| formula | system | functional | remark | relative energy (wurtzite film = 0) [meV per formula unit] |
|---|---|---|---|---|
| layered hexagonal AlN alloyed with Zn and Ti (8.33% and 8.33% of the cation sublattice, respectively), flat layers imposed | εxx = εyy = -3% referred to the wurtzite phase's (0001) plane, one SQS realization, Al₄₀Zn₄Ti₄N₄₈ | DFT (r2SCAN) | not checked against measurements | 597.6 |
| layered hexagonal AlN alloyed with Ca and Zr (16.7% and 16.7% of the cation sublattice, respectively), flat layers imposed | εxx = εyy = 0% referred to the wurtzite phase's (0001) plane, one SQS realization, Al₃₂Ca₈Zr₈N₄₈ | r²SCAN+rVV10 | not checked against measurements | 307.5 |